Simulation summary

| Compound | Symmetry | System | Method | Remark | Result |
|---|---|---|---|---|---|
| KCuO2 | Cmcm | (100) surface, 4.5 Å film | PBEsol | - | surface energy σ 0.2 J m⁻² |
| Ba4AlIn3Sn4H4 | P3m1 | - | MACE-MPA-0 (machine-learned potential) | - | elastic stiffness coefficient c44 29.32 GPa; maximum zone-centre phonon frequency ω_max of the modelled cell 1280 1/cm; BaInSnH–BaAlSnH mixing energy (P3m1 endmembers as reference) -2.582 meV per atom; ν_VRH 0.223; polycrystalline P-wave velocity 3.462 km/s; S-wave velocity of the polycrystalline material 2.068 km/s |
| Mg2RhAu | P4/mmm | neutral V_Rh center, supercell of 32 atoms | r2SCAN+SOC | - | D(E) averaged from about 0.4 eV below to about 0.4 eV above EF 0.289 states/eV per atom |
| Fe2CoGe | F-43m | Pd_Co center, site fraction 1/8 | vdW-DF2 | - | substitution energy E_sub 0.3 eV |
| K2Na2HgAs2 | R-3m | - | HSE03 | - | calculated minimum vertical band gap 1.136 eV; hole conductivity effective mass (directional harmonic mean) 1.090 m_e |
| CaTlBr3 | P21/m | 2D slab, N = 2 layers | rVV10 | - | hole conductivity effective mass (directional harmonic mean) 2.208 m_e |
| IrCo2Ni | P-6m2 | (11-20) surface plane, thickness t = 7.8 Å | r²SCAN | - | surface energy σ 2.5 J m⁻² |
| cubic TiAl3 | - | Pb_Al center, site fraction 1/24 | rVV10 | - | D(E) averaged from about 0.4 eV below to about 0.4 eV above EF 0.586 states/eV per atom |
| Ba2SrHf2O7 | I4/mmm | neutral V_Ba center, 24-atom cell, chemical potentials of the pure elements | HSE06 | doubtful: it includes the strain energy of another functional's geometry | defect formation enthalpy ΔHf 9.7 eV |
| Ti3Cr2Si3 | P63/mcm | - | r2SCAN+rVV10 | doubtful: the average over energy may be far from the value at the Fermi level itself, and can even change the other way | D(E) averaged from about 0.4 eV below to about 0.4 eV above EF 0.693 states/eV per atom |
| Pd3Ni3GeSi2 | P31m | Co_Si center, site fraction 1/6 | PBEsol | - | lattice parameter a 6.130 Å; unit-cell edge length c 3.495 Å; mean distance between the dopant and its 9 nearest neighbours 2.518 Å; change in cell volume per atom 0.190 % |
| In3Ga4P6As | Imm2 | Si substituting for P (site 3 of 6), 1 in 12 | TM | - | calculated largest eigenvalue gap in the neighborhood of the Fermi level 0.875 eV; calculated energy gap between occupied and unoccupied states 0.000 eV |